| compound | symmetry | method | atomic volume [Å3/atom] |
|---|---|---|---|
| ZnBaSi3 | I-4m2, no. 119 | r2SCAN-L | 20.6 |